First-principles data

With RPBE//rev-vdW-DF2, we obtain for CCHO adsorbed on the Ru(10-15) surface (remark: the same calculation in rev-vdW-DF2 missed its lab check) a formation energy referenced to gas-phase CH$_4$, H$_2$O and H$_2$ of 2.50 eV.

With HSE06-D3(BJ)//r2SCAN+rVV10, we obtain for the reaction Mo(CO)6 → Mo(CO)5* + CO at a full inhibitor layer of 2,2,6,6-tetramethyl-3,5-heptanedione (enol) (bound by Hthd + OH* → C11H19O2* + H2O; 1.4 per nm²), less one molecule per cell, on amorphous SiO$_2$ with 4.1 OH per 100 Å² of surface (slab cell with a surface area of 1.45 nm²) (remark: not checked against measurements; one patch of a glass that a learned potential made; the slab has a lower form) a reaction energy with the products still adsorbed, referenced to the separated reactants of -0.08 eV and a reaction energy between isolated reactants and isolated products of 0.23 eV.

With PBEsol (partly with r2SCAN force constants) + T-matrix and Boltzmann transport, we obtain for Zn-site Al in wurtzite ZnO (P6$_3$mc) (+1 charge state, 1 × 10²⁰ defects per cm³, excluding scattering by free carriers, isotropic average) (remark: the same calculation in r2SCAN missed its lab check on dopants that give free carriers; the defect's scattering is probably a little low) a k$_L$ (T = 300 K, boundary scattering length 20 nm) of 9.18 W/mK, a k$_L$ (T = 300 K, boundary scattering length 100 nm) of 17.4 W/mK and a k$_L$ (T = 300 K, boundary scattering length 1000 nm) of 28.6 W/mK.

With r2SCAN+rVV10, we obtain for the reaction Sn* + 4 F* + 4 CH4(g) → Sn vacancy + Sn(CH3)4(g) + 4 HF(g) at a top Sn atom (originally bonded to 6 F) on SnF4(001) (1.65 nm² cell) (remark: this method missed its lab check on which materials etch) an overall reaction energy per atom removed of 7.90 eV.

Calculations on AlCp adsorbed on Al-terminated θ-CuAl2(001) precovered with 10.9 Al per nm² (lateral cell area: 1.46 nm²) with RPBE//rev-vdW-DF2 (remark: the same calculation in rev-vdW-DF2 missed its lab check on clean surfaces) yield a formation energy (against AlCp(g)) of -1.08 eV.

With r2SCAN+rVV10//rev-vdW-DF2, we obtain for Pt(CH3)2 adsorbed on Si-terminated PtSi(011) (axes b < a < c) (remark: the same calculation in rev-vdW-DF2 missed its lab check; a pose with a barely broken bond is lower; some starts fell apart, so it may be short-lived) an energy of formation from Pt(s), CH$_4$(g) and H$_2$(g) of 0.64 eV.

With r2SCAN+rVV10, we obtain for adsorption structure of SiH$_4$ on unterminated cubic TaN(100), distorted (molecular adsorption, coverage 0.65 nm⁻²) (remark: this method missed its lab check; distant slab atoms move, so it may depend on the cell's size; the thin slab distorts; the surface is metastable, as it has a lower form; at best metastable, as a reacted form is lower in r2SCAN+rVV10) an electronic adsorption energy ΔE$_{ads}$, exothermic negative of -1.23 eV.

Calculations on gaseous W(CO)4(N2) (name: tetracarbonyl(dinitrogen)tungsten) with ωB97M-V without VV10//ωB97X-D3(BJ) (remark: not checked against measurements) yield an average static electronic dipole polarizability of 19.8 Å3.